Simulation summary

[BEEF-vdW] CuAl₂PSe₂ (F222): calculated band gap E_g = 1.1 eV